First-principles data

Formula; Symmetry; System; Functional; Remark; Result
w-AlN; -; calcium replacing aluminum, charge 0, spin 1/2, about Cs symmetry, nucleus: Al with 4 N at 1.88 to 1.90 Å, 3.28 Å from the atom with the most spin, mean of 2 alike; r²SCAN on HSE06 geometries; -; "²⁷Al nuclear quadrupole coupling constant (NQCC) 2.47 MHz; site spin magnetisation (Voronoi-cell integration) -0.001 electrons"
alpha-Al2O3; -; complex of zirconium replacing aluminum and silicon replacing aluminum, charge +1, spin 1/2, about C1 symmetry, nucleus: Al with 6 O at 1.84 to 1.98 Å, 3.66 Å from the atom with the most spin; DD-PBE0 on HSE06 geometries; "this charge is never the stable one; the sign means little, as η is near 1"; ²⁷Al nuclear quadrupole coupling constant (NQCC) -2.63 MHz
diamond cubic Si; -; complex of tellurium on a lattice site and aluminum on a lattice site, charge 0, spin 1/2, about C3v symmetry, nucleus: Al with 3 Si at 2.40 Å and 1 Te at 2.69 Å, part of the defect, 4.27 Å from the atom with the most spin; HSE06; the cell is far too small for this state; "²⁷Al nuclear quadrupole coupling constant (NQCC) 20.0 MHz; quadrupolar asymmetry parameter ηQ 0.00; site spin magnetisation (Voronoi-cell integration) 0.015 electrons; s-orbital spin population in the atom's PAW sphere 0.001 electrons; atomic p spin population ρp (PAW sphere) 0.003 electrons"
A-type La2O3; -; complex of zirconium replacing lanthanum and aluminum replacing lanthanum, charge 0, spin 1/2, about Cs symmetry, nucleus: Al with 4 O at 1.78 to 1.84 Å, 1 Zr at 3.12 Å and 2 La at 3.23 Å, part of the defect, 3.12 Å from the atom with the most spin; PBEsol on HSE06 geometries; this charge is never the stable one; "²⁷Al nuclear quadrupole coupling constant (NQCC) 9.71 MHz; site spin magnetisation (Voronoi-cell integration) 0.010 electrons"
HfZrO4; #7; complex of titanium replacing hafnium and aluminum replacing hafnium, polar orthorhombic phase, Hf and Zr in alternate (001) planes, charge -2, spin 1/2, about C1 symmetry, nucleus: Al with 6 O at 1.89 to 2.10 Å, part of the defect, 3.61 Å from the atom with the most spin; HSE06; -; "²⁷Al nuclear quadrupole coupling constant (NQCC) -6.35 MHz; quadrupolar asymmetry parameter ηQ 0.58; site spin magnetisation (Voronoi-cell integration) 0.000 electrons"